## Si, C–H complex (C_i–H_i), in its lowest form at each charge
DD-r²SCAN results
donor level (+/0) above Ev: 0.49 eV
linear pressure coefficient of ε(+1/0) − E_VBM: -10 meV/GPa
pressure coefficient of EC − ε(+1/0): -7 meV/GPa

## wet-etch step in which aqueous HF breaks the Si-N bond of SiH(NH2)2-NHSiH3 (a cluster representing high-hydrogen-content nitride or polysilazane), 3 further explicit waters, etchant at 1 mol/L, associative path
ωB97M-V/SMD//B3LYP-D4 results
remark: this method missed its lab check
G(INT4, adduct) − G(separated reactants) at 25 °C: -25.1 kJ/mol
Gibbs energy of the fifth transition state relative to the separated reactants (Si-N breaks and H transfer, 25 °C): -13.7 kJ/mol
Gibbs free energy of the product complex relative to the separated reactants at 25 °C: -95.3 kJ/mol

## addition channel of the gas-phase RuO4 + H2 reaction leading to RuH(O)3(OH)
ωB97X-D3(BJ) results
q(Ru) (Hirshfeld, reactant 1): 1.07 e
interatomic distance of the second reactant's H–H bond involved in the reaction: 0.76 Å
Mayer bond order for the H-H bond of the second reactant that undergoes reaction: 1.00

## oxidation of the Ge–Sn bond in the GeSn cluster model GeF3-SnH3 by H2O2 in aqueous solution, 3 further explicit waters, etchant at 1 mol/L, multistep oxidation
PBE0-D3(BJ)/SMD//B3LYP-D4 results
remark: this method missed its lab check
Gibbs energy of the fourth transition state relative to the separated reactants (Sn-O forms and Sn-O breaks, 25 °C): 72.0 kJ/mol
Gibbs energy of the fourth intermediate relative to the separated reactants (with the bond broken and nothing in its place, 25 °C): 44.8 kJ/mol
Gibbs energy of the fifth transition state relative to the separated reactants (Ge-O forms and O-O breaks, 25 °C): 89.9 kJ/mol
Gibbs free energy of the product complex relative to the separated reactants at 25 °C: -336.3 kJ/mol

## metathesis reaction MoCl4 + SiH2Cl2 → MoHCl3 + SiHCl3 in the gas phase
transition-state theory with Eckart tunneling on r²SCAN-D4//ωB97X-D3(BJ) (ωB97X-V for some structures) results
remark: not checked against measurements
base-10 logarithm of the limiting high-pressure rate constant k∞ in cm³ molecule⁻¹ s⁻¹ at 100 °C: -27.2
base-10 logarithm of the limiting high-pressure rate constant k∞ in cm³ molecule⁻¹ s⁻¹ at 200 °C: -24.6
base-10 logarithm of the limiting high-pressure rate constant k∞ in cm³ molecule⁻¹ s⁻¹ at 300 °C: -22.8
base-10 logarithm of the limiting high-pressure rate constant k∞ in cm³ molecule⁻¹ s⁻¹ at 400 °C: -21.6

## ZnSe (F-43m), slip by 1/2[1-10] on (110)
HSE06 on r²SCAN geometries results
remark: not checked against measurements
unstable stacking energy, atoms relaxed only perpendicular to the fault plane: 969 mJ/m²

## amorphous InGaZnO4 quenched at 3 K/ps, O atom (bonded to 2 In and 1 Ga; 2.03 Å from the defect) at interstitial H (charge +1; as a hydroxyl; nearest metals Ga at 2.3 Å, Ga at 2.4 Å, In at 2.6 Å, Ga at 3.0 Å and Ga at 3.0 Å)
r2SCAN results
remark: not checked against measurements; a learned potential made the glass; without the cell's charged background, about 0.2 eV higher per unit of positive charge; with the core hole its sign may differ
initial-state ΔBE(O 1s) vs. the O mean in the defect-free film: 0.14 eV
initial-state chemical shift of the O 1s XPS binding energy from the same atom's defect-free value: 0.10 eV

## the fourth transition state in the aqueous cleavage of the Si-N bond of Si(NH2)2-NH in the ring Si(NH2)2NH(SiH2NH)2 (a cluster model of silicon nitride) by HF with H3O⁺, 3 further explicit waters, etchant at 1 mol/L, its parts already together, associative path; at this point: 2 H transfers
ωB97M-V/SMD//B3LYP-D4 results
Si(central)–N(leaving) Wiberg index: 0.58
net atomic charge of the silicon centre from intrinsic atomic orbitals: 1.75 e
IAO atomic charge on the departing N atom: -1.11 e